Simulation summary

Q: What does harmonic transition-state theory on r2SCAN+rVV10//rev-vdW-DF2 give for the CCC_ads → C2_ads + C_ads step on Si-terminated TiSi2(111) with the C54 structure (remark: the same calculation in rev-vdW-DF2 missed its lab check on barriers; the surface itself rearranges)?
A: The log10 k_fwd (s⁻¹) at 200 °C is 0.1, the log10 k_fwd (s⁻¹) at 300 °C is 2.5, the log10 k_fwd (s⁻¹) at 400 °C is 4.1 and the log10 k_b (s⁻¹ per site, unit coverages) at 300 °C is 3.0.

Q: What does harmonic transition-state theory on RPBE//rev-vdW-DF2 give for the reaction Al(CH3CH(CH2)CH3)Cl2* → AlCl2* + CH3CH(CH2)CH3* on Al/Ni-terminated NiAl(110)?
A: The log10 k_fwd (s⁻¹) at 200 °C is 5.1, the log10 k_fwd (s⁻¹) at 300 °C is 6.5, the log10 k_fwd (s⁻¹) at 400 °C is 7.4, the log10 k_b (s⁻¹ per site, unit coverages) at 300 °C is 9.6 and the log10 of the reaction probability per incident gas molecule at 300 °C is -8.2.

Task: estimate the harmonic transition-state theory on optB88-vdW//rev-vdW-DF2 result for the reaction Mo(NH3)F6* → Mo(NH2)(HF)F5* on Mo/N-terminated β-Mo2N(001) (remark: the same calculation in rev-vdW-DF2 missed its lab check on barriers; the program warned about an electronic state; only an estimate, as no saddle converged).
Answer: log10 k_fwd (s⁻¹) at 200 °C -3.9, log10 k_fwd (s⁻¹) at 300 °C -0.8, log10 k_fwd (s⁻¹) at 400 °C 1.4 and log10 of the reverse rate constant in s⁻¹ at 300 °C 6.6

Q: What does harmonic transition-state theory on r2SCAN+rVV10//rev-vdW-DF2 give for CH3CHCH3* → CH3CCH3* + H* on N/Ti-terminated TiN(100) (remark: the same calculation in rev-vdW-DF2 missed its lab check on barriers)?
A: The log10 k_fwd (s⁻¹) at 200 °C is -4.9, the log10 k_fwd (s⁻¹) at 300 °C is -1.7, the log10 k_fwd (s⁻¹) at 400 °C is 0.6 and the log10 k_b (s⁻¹ per site, unit coverages) at 300 °C is 11.0.

Task: estimate the harmonic transition-state theory on RPBE//rev-vdW-DF2 result for CH3NH(ads) → CH3(ads) + NH(ads) on Mo(110).
Answer: log10 k_fwd (s⁻¹) at 200 °C -0.1, log10 k_fwd (s⁻¹) at 300 °C 2.2, log10 k_fwd (s⁻¹) at 400 °C 3.9 and log10 k_b (s⁻¹ per site, unit coverages) at 300 °C -8.6

Q: What does harmonic transition-state theory on RPBE//rev-vdW-DF2 give for the reaction RuH2* + H* → RuH* + H2* on Al-terminated RuAl(100) (remark: a stray imaginary mode, so a lower structure may lie near; a lower minimum lies just before the saddle; no saddle was found on the path)?
A: The 200 °C forward rate constant per site at unit coverages, log10(k/s⁻¹) is 5.0, the 300 °C forward rate constant per site at unit coverages, log10(k/s⁻¹) is 7.2 and the 400 °C forward rate constant per site at unit coverages, log10(k/s⁻¹) is 8.8.

Q: What does harmonic transition-state theory on optB88-vdW//rev-vdW-DF2 give for the reaction SiH2SiH2* → 2 SiH2* on Co/Si-terminated CoSi(100) precovered with 12.8 Si per nm² (1.17 nm² cell) (remark: the same calculation in rev-vdW-DF2 missed its lab check on clean surfaces' barriers; the surface itself rearranges)?
A: The log10 k_fwd (s⁻¹) at 200 °C is 0.0, the log10 k_fwd (s⁻¹) at 300 °C is 2.3 and the log10 k_fwd (s⁻¹) at 400 °C is 3.9.

Task: estimate the harmonic transition-state theory on rev-vdW-DF2 result for the reaction between adsorbed cyclo[C(C(CH)(CH2))CCHC(CH2)CHCH] and adsorbed O that yields adsorbed cyclo[C(C(C)(CH2))CCHC(CH2)CHCH] and OH on Ru(10-15) (remark: this method missed its lab check on barriers).
Answer: 200 °C forward rate constant per site at unit coverages, log10(k/s⁻¹) -2.3, 300 °C forward rate constant per site at unit coverages, log10(k/s⁻¹) 0.4, 400 °C forward rate constant per site at unit coverages, log10(k/s⁻¹) 2.3 and log10 k_b (s⁻¹ per site, unit coverages) at 300 °C 1.4

Task: estimate the harmonic transition-state theory on optB88-vdW//rev-vdW-DF2 result for the reaction COH* → OH* + C* on Al-terminated γ-TiAl(110) (remark: the same calculation in rev-vdW-DF2 missed its lab check on barriers).
Answer: log10 k_fwd (s⁻¹) at 200 °C 12.6, log10 k_fwd (s⁻¹) at 300 °C 12.7, log10 k_fwd (s⁻¹) at 400 °C 12.7 and log10 k_b (s⁻¹ per site, unit coverages) at 300 °C -1.7

Task: estimate the harmonic transition-state theory on r2SCAN+rVV10//rev-vdW-DF2 result for CHNH* → HCN* + H* on Si-terminated TiSi(210) (b < c < a) (remark: the same calculation in rev-vdW-DF2 missed its lab check on barriers).
Answer: log10 k_fwd (s⁻¹) at 200 °C 1.0, log10 k_fwd (s⁻¹) at 300 °C 3.1, log10 k_fwd (s⁻¹) at 400 °C 4.7 and log10 k_b (s⁻¹ per site, unit coverages) at 300 °C 2.3

Q: What does harmonic transition-state theory on RPBE//rev-vdW-DF2 give for the reaction acac* → CH3C(CH)O* + CH3CO* on Ni/Si-terminated NiSi(111) (acac: acetylacetonate) (remark: the barrier may be too low, as DFT didn't follow the whole path)?
A: The log10 k_fwd (s⁻¹) at 200 °C is 7.2, the log10 k_fwd (s⁻¹) at 300 °C is 8.3, the log10 k_fwd (s⁻¹) at 400 °C is 9.0 and the log10 k_b (s⁻¹ per site, unit coverages) at 300 °C is 1.4.

Q: What does harmonic transition-state theory on RPBE//rev-vdW-DF2 give for bond scission in C2H4* yielding CH2CH* + H* on hexagonal MoSi2(10-11) terminated by Si atoms?
A: The log10 k_fwd (s⁻¹) at 200 °C is 3.8, the log10 k_fwd (s⁻¹) at 300 °C is 5.4, the log10 k_fwd (s⁻¹) at 400 °C is 6.5, the log10 k_b (s⁻¹ per site, unit coverages) at 300 °C is 8.4 and the log10 of the reaction probability per incident gas molecule at 300 °C is -4.4.

Task: estimate the harmonic transition-state theory on RPBE//rev-vdW-DF2 result for the reaction Rh(Me-amd)* + O* → Rh(CH3NC(CH3)NCH2)* + OH* on Rh(111) (Me-amd: N,N'-dimethylacetamidinate).
Answer: 200 °C forward rate constant per site at unit coverages, log10(k/s⁻¹) -1.9, 300 °C forward rate constant per site at unit coverages, log10(k/s⁻¹) 0.5, 400 °C forward rate constant per site at unit coverages, log10(k/s⁻¹) 2.2 and log10 k_b (s⁻¹ per site, unit coverages) at 300 °C 2.5

Q: What does harmonic transition-state theory on rev-vdW-DF2 give for the loss of one Cl atom from adsorbed SiCl(CH3)3 to the W(110) surface, leaving Si(CH3)3* and Cl* (remark: this method missed its lab check on barriers)?
A: The log10 k_fwd (s⁻¹) at 200 °C is 7.6, the log10 k_fwd (s⁻¹) at 300 °C is 8.4, the log10 k_fwd (s⁻¹) at 400 °C is 9.0, the log10 k_b (s⁻¹ per site, unit coverages) at 300 °C is -3.3 and the log10 of the reaction probability per incident gas molecule at 300 °C is -2.0.

Task: estimate the harmonic transition-state theory on r2SCAN+rVV10//rev-vdW-DF2 result for AlH3Br* → AlH3* + Br* on the Al-terminated Al3Ti(110) surface (remark: the same calculation in rev-vdW-DF2 missed its lab check on barriers).
Answer: log10 k_fwd (s⁻¹) at 200 °C 8.8, log10 k_fwd (s⁻¹) at 300 °C 9.6, log10 k_fwd (s⁻¹) at 400 °C 10.1 and log10 k_b (s⁻¹ per site, unit coverages) at 300 °C 10.5

Q: What does harmonic transition-state theory on optB88-vdW//rev-vdW-DF2 give for the reaction SiHN(C(CH3)(NCH3))(CH3)* → SiN(C(CH3)(NCH3))(CH3)* + H* on Ni(111) (remark: the same calculation in rev-vdW-DF2 missed its lab check on barriers)?
A: The log10 k_fwd (s⁻¹) at 200 °C is 8.1, the log10 k_fwd (s⁻¹) at 300 °C is 8.9, the log10 k_fwd (s⁻¹) at 400 °C is 9.4 and the log10 k_b (s⁻¹ per site, unit coverages) at 300 °C is 5.8.